Computed values

Q: What does PET-OMat-S (machine-learned potential) give for ordered In₀.₅Ga₀.₅Sb(11-20) (P3m1) (8.9 Å film)?
A: The surface energy is 0.32 J/m².

Q: What does MACE-MPA-0 (machine-learned potential) give for ordered PbSe₀.₂₅S₀.₇₅ (Pm-3m)?
A: The shear modulus (Hill average) is 23.85 GPa, the Young's modulus (Hill average) is 61.40 GPa, the energy of mixing from PbS and PbSe in the Fm-3m structure is 6.198 meV/atom, the Poisson's ratio (Hill average) is 0.287, the longitudinal speed of sound in a polycrystal is 3.281 km/s and the transverse speed of sound in a polycrystal is 1.792 km/s.

Q: What does PBE give for TaCu (R-3m)?
A: The lattice constant a is 2.801 Å, the lattice constant c is 13.88 Å, the density is 12.91 g/cm³, the mean distance to the nearest neighbour is 2.801 Å and the shortest distance between two atoms is 2.801 Å.

Q: What does PW91 give for the (0001) surface of 4H-Ge (P63/mmc) (13.3 Å film, hydrogen-capped) (remark: doubtful: it includes the strain energy of another functional's geometry)?
A: The surface energy relative to the bulk and H2 molecules is 0.239 J/m².

Q: What does PBEsol give for a (001) film of WGeSi (about 12 Å thick ({101} on the underlying tetragonal axes), with Pd for the outermost Ge)?
A: The work function is 4.89 eV.

Q: What does PET-OMAD-S (machine-learned potential) give for MgHgZn₃S₅ (R3m)?
A: The shear modulus (Hill average) is 24.36 GPa, the Young's modulus (Hill average) is 65.11 GPa, the elastic constant C11 is 102.7 GPa, the elastic constant C12 is 47.48 GPa, the elastic constant C13 is 44.24 GPa and the elastic constant C33 is 121.5 GPa.

Q: What does r2SCAN give for the neutral V_Sc defect in Mg₂Sc (P6₃/mmc) (24-atom cell)?
A: The mean outward shift of the defect site's first shell of neighbours is -0.017 Å and the largest shift of a host atom is 0.035 Å.

Q: What does PBE give for Ca substituting for Li (next to 2 Br and 4 Cl) in Li2ClBr (P4/mmm) (1 in 16)?
A: The substitution energy is 1.70 eV.